RbBe₂RhF₈ (space group R3̄m)
functional: r2SCAN shifted to the HSE06 gap
long-wavelength refractive index: 1.44
high-frequency dielectric constant ε_∞: 2.07
real part of the complex refractive index at 589 nm: 1.45
long-wavelength birefringence: 0.021
Δn(589 nm): 0.022
Abbe value: 54

ZnInGaSe₂S₂ (space group C2)
functional: r2SCAN shifted to the HSE06 gap
long-wavelength refractive index: 2.44
high-frequency dielectric constant ε_∞: 5.96
real part of the complex refractive index at 589 nm: 2.61
long-wavelength birefringence: 0.032
Δn(589 nm): 0.040
energy at which direct absorption first reaches 1 per micrometre: 2.62 eV